Simulation summary

DFT-PBEsol gives Fe$_7$InCN (space group F-43m) an energy of formation of -0.03 eV/atom. HSEsol gives a (10-10) slab of Y$_3$PtPd$_2$Sn$_3$ (space group P-62m) (film thickness 19.3 Å) (remark: doubtful: it includes the strain energy of another functional's geometry) a surface energy of 1.48 J/m2. PET-OMat-S (machine-learned potential) predicts that substitutional aluminum on the silicon site (AlSi) in Zr$_5$Si$_3$ (space group P-31m) (site fraction 1/18) has a substitution energy of 1.31 eV. DFT-HSE06 gives Li$_3$BiO$_4$ (space group I-43m) a volume of 10.2 Å³/atom. HISS gives Se substituting for Zn in Cu2ZnSnS4 (space group I-42m) (1 in 4) a computed widest gap near the Fermi level of 1.909 eV and a computed gap between filled and empty levels of 1.909 eV. DFT-r2SCAN predicts that Pt substituting for Si in Nb5Si3 (space group P63/mcm) (1 in 12) has a substitution energy of 0.56 eV. DFT-r2SCAN predicts that MnPt$_7$ (space group I4/mmm) has a density of states within about 0.4 eV of the Fermi level of 0.994 states/eV per atom and a largest spin moment on one atom of 4.278 μB. DFT-r2SCAN gives a (110) slab of ZrNbO$_4$ (space group I4$_1$md) (film thickness 9.6 Å) an ionization energy of 4.10 eV. DFT-HSE06 gives a neutral mercury vacancy (VHg) in Cd$_2$HgSe$_3$ (space group P2$_1$) (cell size N$_{atoms}$ = 24) (remark: doubtful) a net spin moment of the cell of 0.500 μB and a largest spin moment on one atom of 0.147 μB. DFT-HSE06 gives the (010) surface of BaCu2Sb2Se6 (space group P-1) (20.4 Å film) an ionization energy of 5.81 eV. DFT-HSE06 predicts that substitutional selenium on the chlorine site (SeCl) (site 1 of 3) in Cs$_2$Sn$_2$Cl$_5$I (space group Amm2) (site fraction 1/20) (remark: doubtful) has a computed widest gap near the Fermi level of 1.365 eV. DFT-r2SCAN predicts that FeB-type manganese monoboride has a net moment of 1.02 μB/atom. As measured, MnB (Pnma) has a saturation moment per atom of 0.96 μB (0 K).